DFT results

formula; case; method; remark; core-level Zn 2p3/2 binding energy (from the vacuum level of the adsorbate-free surface, calibrated to one measured line) [eV]
fluorinated wurtzite ZnO(10-10), with 11.9 F per nm²; "surface Zn atom (bonded to 2 O and F, and to F of the adsorbate; 2.6 Å below the adsorbate-free surface's top heavy atom) beside reacted MoF6 (split into F5MoO (with O from the slab, on Zn) and F (on Zn)), coverage 0.75 per nm²"; r2SCAN ΔSCF on r2SCAN+rVV10 geometries; "its lab check passed, but had no case like this; the surface is metastable, as it has a lower form; its calibration, in a metal, may not carry over; other products may be lower"; 1028.53